According to r2SCAN+rVV10, one W adatom on the Ta(110) surface biaxially compressed by 3% has a shortest adatom–Ta bond length at the saddle point of the hop with the lowest activation energy of 2.44 angstrom, a height above the topmost atom of the clean surface at the saddle point of the lowest-barrier hop of 1.81 angstrom, a Bader charge at the saddle point of the lowest-barrier hop of -0.54 e and an adatom local spin magnetic moment, magnitude, by Hirshfeld analysis at the saddle of the minimum-barrier hop of 0.00 μB.